DFT results

When one impact of a neutral 5 eV F atom on adsorbate-free Ru(0001) (0° off normal, aimed 0.1 Å from the uppermost Ru, initial line of flight 0.10 Å from top Ru and 1.48 Å from Ru at depth 2.0 Å, T_sub = 0 K) is calculated with r2SCAN molecular dynamics (remark: not checked against measurements; the total energy wasn't well conserved; one trajectory, not a mean), the kinetic energy of the reflected fluorine atom is 1.27 eV and the E_out/E_in for reflected F is 25.5 %.